DFT results

Hg₄S₃Se (space group Pmn2₁, #31); MS1 (remark: doubtful: it includes the strain energy of another functional's geometry); formation energy -0.14 eV per atom
Hf₃Se₄ (space group C2/m, #12), (010) face, 8.9 Å thick layer; SCAN+rVV10; theoretical band gap 0.00 eV
CaYAuAg (space group F-43m, #216), (110) face, 10.1 Å thick layer; PBEsol; surface energy 0.89 J/m²
Hg₄SSe₂Te (space group I-42m, #121); HSE06; theoretical gap between filled and empty levels 0.000 eV
V₆IrNi (space group Pm-3, #200), cobalt atom occupying a nickel lattice site (Co_Ni), 1 of 4 replaced; r2SCAN; substitution energy 0.02 eV
ZrCuGeAs (space group P4/nmm, #129), (100) face, 3.7 Å thick layer; optPBE-vdW (remark: doubtful: it includes the strain energy of another functional's geometry); surface energy 1.32 J/m²
Mg₃YSc₃ (space group P6₃/m, #176), (0001) face, 5.2 Å thick layer; HSE03; work function 3.59 eV
Pb₇S₂Se₂Te₃ (space group P-1, #2), neutral lead antisite on the selenium site (Pb_Se), 28-site supercell; HSE06; theoretical widest gap near the Fermi level 0.303 eV; theoretical gap between filled and empty levels 0.000 eV
YCoRuGe₂ (space group I-4m2, #119), (100) face, 6.1 Å thick layer; HSE06; work function 4.32 eV
MgPd₅Ga (space group P4/mmm, #123), neutral palladium antisite on the magnesium site (Pd_Mg), pure-element reservoirs, 28-atom supercell; rev-vdW-DF2 (remark: doubtful: it includes the strain energy of another functional's geometry); formation energy 1.33 eV
Ba₂CaUO₆ (space group P2₁/c, #14), (010) face, 6.1 Å thick layer; HSE06; theoretical smallest direct gap 3.388 eV
SrNi₅P₂ (space group Immm, #71); PBEsol; density of states within about 0.2 eV of the Fermi level 0.699 states/eV per atom